Simulation summary

Compound  Space group  Case  Theory  Remark  Result
amorphous Ga-Zn oxide (Ga:Zn = 2:1)  -  Ga atom (neighbours O at 1.85, 1.92, 1.93, 1.93 and 2.07 Å; nearest metal Ga at 2.88 Å; 2.37 Å from the defect) at interstitial H (charge +1; as a hydroxyl; nearest metals Zn at 2.4 Å, Ga at 2.4 Å, Ga at 2.5 Å, Zn at 2.6 Å and Ga at 2.7 Å)  LAK on r²SCAN geometries  such values missed their lab check; a learned potential made the glass  ⁷¹Ga QCC (C_Q) -10.4 MHz; quadrupolar asymmetry 0.81
zinc-blende GaP  F-43m  vacancy of P next to interstitial H, charge +1, spin 1/2, about Cs symmetry, nucleus: Ga with 3 P at 2.34 to 2.37 Å, with the most spin  DD-PBE0 on HSE06 geometries  this charge is never the stable one; the isotropic part lacks core polarization  ⁶⁹Ga isotropic hyperfine coupling 1045 MHz; b(⁶⁹Ga) (axial hf term, A∥ = a + 2b) 64.2 MHz
zinc-blende gallium monoarsenide  F4̄3m  Pd-for-Ga substitution (Pd_{Ga}), M_tot = 3 μ_B at q = 0, M_tot = 2 μ_B at q = -1  HISS  the spin is unsure  total mass-weighted distortion ΔQ (0/-1) 3.01 amu^½ Å; maximum ionic displacement between the 0 and -1 charge states 0.12 angstrom
hydrogenated amorphous silicon carbide (SiC:H) with 42% H (modelled as Si40C44H60)  -  reaction Si-C + H2S → Si-SH + H-C of one molecule with one Si-C bond, at one 1.9 Å bond picked as typical, with the attacked Si bonded to 4 C, and the leaving C to 2 H and 2 Si at angles of 106°, 108° and 109° to the bond  r²SCAN+rVV10  this method missed its lab check on reaction energies; the glass is a bond-switching model  ΔrG at 25 °C and gas partial pressures of 1 bar each 2.99 eV; ΔrG at 400 °C and gas partial pressures of 1 bar each 3.66 eV; ΔrG at 900 °C and gas partial pressures of 1 bar each 4.52 eV
bare α-Al2O3(0001)  -  reaction SiH(NMe2)3 → SiH(NMe2)2* + NMe2* (dissociative adsorption), lateral cell size 1.37 nm²  transition-state theory on r²SCAN+rVV10  this method missed its lab check on barriers  base-10 logarithm of the forward reaction rate constant (s⁻¹) from the adsorbed complex at 100 °C 5.5; base-10 logarithm of the forward reaction rate constant (s⁻¹) from the adsorbed complex at 200 °C 7.0; base-10 logarithm of the forward reaction rate constant (s⁻¹) from the adsorbed complex at 300 °C 8.0; base-10 logarithm of the forward reaction rate constant (s⁻¹) from the adsorbed complex at 400 °C 8.7
Mo(110) with no preadsorbed species  -  band of the Si-H stretch of SiH bonded to three Mo (2 modes per cell) at the reacting site after the step Si2H6 → SiH3* + SiH3*, A_cell = 1.1 nm²  r²SCAN+rVV10  not checked against measurements; the product may have lower forms  absolute IR intensity A per cell (E-field perpendicular to the surface) 68 km/mol
hydroxylated monoclinic-phase ZrO₂ (001), bridging OH site density 7.5 per nm²  -  reaction O-H* + AlCl3 → O-AlCl2* + HCl (first ligand exchange), lateral cell area of 1.07 nm²  r²SCAN+rVV10  -  ZPE correction to the activation barrier, relative to the adsorbed state -0.16 eV; change in the transition-state energy on including ZPE, versus separated reactants -0.08 eV; zero-point energy correction to the adsorption energy before reaction 0.08 eV; zero-point correction to ΔE_rxn, from the separated reactants to the separated products -0.09 eV
MgCp2 adsorbed on bare hexagonal La2O3(0001)  -  coverage 0.83 per nm², intact  RPBE-D3//r²SCAN+rVV10  not checked against measurements; partly dissociated, with a bond stretched by over 18%  adsorption energy E_ads (negative = exothermic) -0.98 eV